First-principles data

compound	space group	experiment	theory	ΔH_f [eV/atom]
Mg32Si15C	Im-3m	-	r²SCANh	-0.16
Sr24InSb8O24B7	P-6m2	-	r²SCANh	-2.50
TiAl3-type Ga3Nb	-	-	r²SCAN	-0.35
PtZrSc	Pnma	-	r²SCAN	-0.94
RaBa(O2)2	Cmmm	-	r²SCAN+rVV10	-2.10
cubic GeTe	Fm-3m	GeTe (R3m): formation enthalpy -33.5 kJ/mol	vdW-DF3-opt2	-0.09
AgLa4O7	P-1	-	HSE	-2.93
AuCuS	Cmcm	-	r²SCAN	-0.15
BeTaB	P-6m2	-	r²SCAN	-0.73
Mn2TaSe6	C2/m	-	r²SCAN+rVV10	-0.75
HgCu2GeTe2S2	C2	-	r²SCAN+rVV10	-0.23
Ag4NaF5	I4/m	-	r²SCAN+rVV10	-1.52
Pb3MgLi5	P6_3/mcm	-	r²SCAN	-0.32
PbCa3S4	R-3m	-	optB86b-vdW	-1.88
HfLuN2	R-3m	-	r²SCAN	-2.03
Al8In3ScSb12	P1	-	HSEsol	-0.26